Compound & Space group & Case & Method & Remark & Result \\
\hline
hexagonal ZrRhGa & #189 & (101̄0) surface plane, 18.7 Å slab & r2SCAN & - & average DOS within approximately ±0.2 eV of the Fermi level 0.595 states/eV per atom \\
AuCu3-type UIr₃ & - & - & r²SCAN+SOC & - & average DOS within approximately ±0.2 eV of the Fermi level 1.167 states/eV per atom; avg. Fermi velocity vF 2.125 10⁵ m/s \\
YHf2Zr3N6 & C2/m & (100) surface, 6.9 Å film & HSE06 & - & average DOS within approximately ±0.2 eV of the Fermi level 0.204 states/eV per atom \\
Hf2Mn3Fe & P63/mmc & (10-10) surface, 12.5 Å film & r²SCAN+rVV10 & - & average DOS within approximately ±0.2 eV of the Fermi level 0.884 states/eV per atom; spin polarization ratio near the Fermi energy -31.60 %; maximum spin magnetic moment on a single atom 3.899 μ_B \\
Ta2CN & P3m1 & - & LDA & - & average DOS within approximately ±0.2 eV of the Fermi level 0.617 states/eV per atom; avg. Fermi velocity vF 3.608 10⁵ m/s \\
Co2NiAl5 & I4mm & (100) surface, 5.9 Å film & PBEsol & - & average DOS within approximately ±0.2 eV of the Fermi level 0.619 states/eV per atom \\
trigonal Ti₂AgAl₃ & #156 & (112̄0) surface plane, 8.7 Å slab & rVV10 & - & average DOS within approximately ±0.2 eV of the Fermi level 0.833 states/eV per atom \\
Sc4SiPS2 & I-4m2 & (100) surface, 13.1 Å film & LDA & - & average DOS within approximately ±0.2 eV of the Fermi level 0.256 states/eV per atom \\
TaWGe & P-62m & (10-10) surface, 6.1 Å film & v2-sregTM & - & average DOS within approximately ±0.2 eV of the Fermi level 0.659 states/eV per atom \\
tetragonal ZrRhAu & #107 & - & HISS & - & average DOS within approximately ±0.2 eV of the Fermi level 0.344 states/eV per atom; avg. Fermi velocity vF 3.207 10⁵ m/s \\
tetragonal Sr₃BiS₄ & #139 & (100) surface plane, 9.0 Å slab & HSE06 & - & average DOS within approximately ±0.2 eV of the Fermi level 0.103 states/eV per atom \\
tetragonal Ag₄Cu & #129 & (101) surface plane, 11.3 Å slab & r2SCAN & - & average DOS within approximately ±0.2 eV of the Fermi level 0.263 states/eV per atom \\
rhombohedral BaRhPt₂Ga₄ & #166 & (101̄0) surface plane, 6.1 Å slab & HISS & - & average DOS within approximately ±0.2 eV of the Fermi level 0.366 states/eV per atom \\
Ir2NiCu2Al5 & Amm2 & (010) surface, 6.3 Å film & PBEsol & - & average DOS within approximately ±0.2 eV of the Fermi level 0.301 states/eV per atom \\
monoclinic NiCu₂Sn₄ & #12 & (001) surface plane, 15.4 Å slab & PBEsol & - & average DOS within approximately ±0.2 eV of the Fermi level 0.404 states/eV per atom \\
tetragonal RhNi₃ & #139 & - & HSE06 & doubtful: the cells may be in different spin or electronic states, so their differences needn't come from the stated change & average DOS within approximately ±0.2 eV of the Fermi level 0.399 states/eV per atom; spin polarization ratio near the Fermi energy -44.34 %; maximum spin magnetic moment on a single atom 1.095 μ_B \\
Ti5AlPb2 & I4/mcm & (101) surface, 11.6 Å film & EV93 & - & average DOS within approximately ±0.2 eV of the Fermi level 1.258 states/eV per atom \\
trigonal Y₂Cu₂GeSn & #156 & - & HISS & - & average DOS within approximately ±0.2 eV of the Fermi level 0.096 states/eV per atom \\
hexagonal CaY₂Ag₆ & #191 & (101̄0) surface plane, 14.0 Å slab & r²SCAN+SOC & - & average DOS within approximately ±0.2 eV of the Fermi level 0.688 states/eV per atom \\
monoclinic Ni₂AlP & #14 & (010) surface plane, 8.2 Å slab & PBEsol & - & average DOS within approximately ±0.2 eV of the Fermi level 0.543 states/eV per atom \\
cubic MgYPdAg & #216 & - & LDA & - & average DOS within approximately ±0.2 eV of the Fermi level 0.642 states/eV per atom; avg. Fermi velocity vF 5.965 10⁵ m/s \\
rhombohedral Zr₂InN & #166 & (112̄0) surface plane, 6.5 Å slab & r2SCAN & - & average DOS within approximately ±0.2 eV of the Fermi level 0.549 states/eV per atom \\
monoclinic Co₂PtNi₂ & #12 & (001) surface plane, 8.1 Å slab & PBEsol & - & average DOS within approximately ±0.2 eV of the Fermi level 1.422 states/eV per atom; spin polarization ratio near the Fermi energy -70.37 %; maximum spin magnetic moment on a single atom 2.036 μ_B \\
Y2GaTe & Cmcm & (001) surface, 4.1 Å film & HSE06 & - & average DOS within approximately ±0.2 eV of the Fermi level 0.470 states/eV per atom \\
trigonal Rh₃Zn₂Sb & #164 & (112̄0) surface plane, 6.5 Å slab & WC & - & average DOS within approximately ±0.2 eV of the Fermi level 0.611 states/eV per atom \\
orthorhombic NbW₆Mo₅ & #71 & (001) surface plane, 6.7 Å slab & LDA & - & average DOS within approximately ±0.2 eV of the Fermi level 0.979 states/eV per atom \\
tetragonal RhPdZnAl & #99 & (110) surface plane, 6.4 Å slab & BEEF-vdW & - & average DOS within approximately ±0.2 eV of the Fermi level 0.383 states/eV per atom \\
tetragonal Fe₃Al₅ & #123 & - & PBEsol & - & average DOS within approximately ±0.2 eV of the Fermi level 0.653 states/eV per atom; polycrystalline shear modulus in the Voigt-Reuss-Hill approximation 108.2 GPa; aggregate Young's modulus Y (VRH) 265.5 GPa; elastic stiffness c11 288.4 GPa; elastic stiffness c12 113.5 GPa; elastic stiffness c13 112.3 GPa \\
tetragonal SrHfIr₂Al & #119 & (100) surface plane, 12.7 Å slab & HLE17 & - & average DOS within approximately ±0.2 eV of the Fermi level 0.540 states/eV per atom \\
cubic Y₆Al₂O & #225 & (111) surface plane, 5.5 Å slab & HISS & - & average DOS within approximately ±0.2 eV of the Fermi level 0.977 states/eV per atom \\
monoclinic Sr₃Au₄Al₂ & #12 & (010) surface plane, 4.6 Å slab & r2SCAN & - & average DOS within approximately ±0.2 eV of the Fermi level 0.578 states/eV per atom \\
orthorhombic TaNiTe₂ & #53 & 2D slab, N = 2 layers & rVV10 & - & average DOS within approximately ±0.2 eV of the Fermi level 0.507 states/eV per atom \\